Calculated properties

Task: estimate the PBEsol+SOC result for FrRuCl4F2 [#2] (remark: not the ground state; doubtful: the cell and its end members may not have kept one structure).
Answer: ΔE_mix vs. R-3 FrRuF6 and R-3 FrRuCl6 16.69 meV per atom

Task: estimate the HSE12 result for FrRuCl2F4 [#2] (remark: not the ground state; doubtful: the cell and its end members may not have kept one structure).
Answer: ΔE_mix vs. R-3 FrRuF6 and R-3 FrRuCl6 10.36 meV per atom